Simulation summary

Q: What does r2SCAN+rVV10 give for SnGaS3 (#4)?
A: The ⟨V_Bader⟩(Ga) is 12.9 Å3, the ⟨V_Bader⟩(Sn) is 17.9 Å3 and the ⟨V_Bader⟩(S) is 28.0 Å3.

Q: What does r2SCAN meta-GGA give for Al2ZnCa2 (#12)?
A: The L* value is 81, the CIELAB a* is 1, the CIE b* is 5 and the CIELAB chroma C* is 5.